Computed values

[RuO₂F₂(OH)]⁻ in aqueous solution, trigonal bipyramidal, triplet
functional: B3LYP-D4/C-PCM with no outer waters
minimum bond length r_min(Ru–F): 1.957 Å
longest Ru–F bond length: 1.966 Å
ruthenium–oxo bond distance: 1.711 Å
Ru–OOH distance: 1.878 Å